Calculated properties

r²SCAN predicts that Zr2CoN [Cmcm] has a N_4d(EF) of Zr in states/(eV·Zr atom) of 0.46, a N_3d(EF) of Co in states/(eV·Co atom) of 0.45 and a N_2p(EF) of N in states/(eV·N atom) of 0.096.
r²SCAN predicts that RuPaAsH [P4/nmm, no. 129] has a N_6d(EF) of Pa in states/(eV·Pa atom) of 0.43, a N_5f(EF) of Pa in states/(eV·Pa atom) of 1.39, a N_4d(EF) of Ru in states/(eV·Ru atom) of 0.47, a N_4s(EF) of As in states/(eV·As atom) of 0.012, a N_4p(EF) of As in states/(eV·As atom) of 0.13 and a N_1s(EF) of H in states/(eV·H atom) of 0.007.